{"formula": "KYHgTe₃", "sg": "Cmcm", "case": "gap: own, wavelength: 2000, thickness: 500", "xc": "r2SCAN+rVV10", "Δn(2000 nm)": 0.229}